Computed values

r2SCAN+D3(BJ)+SOC predicts that a (101)-oriented surface of intermetallic MoPt₅Cu₄ in No. 123 (t_film = 8.2 Å) (remark: doubtful: it includes the strain energy of another functional's geometry) has a surface formation energy of 2.71 J m-2.